First-principles data

r²SCAN+rVV10, against HSE06's band edges run on IrSc4BiSb4I30 (P1), Mg at the Sc position finished: energy separation between the deepest defect level and the nearest band edge = 0.48 eV, acceptor ionization energy ΔE_A from the valence band edge = 0.48 eV, classical capture barrier = 3.66 eV, peak position of the acceptor luminescence band = 1.84 eV
HSE run on Mg3Si2Te6 (P-31c) finished: calculated E_g (direct) = 2.01 eV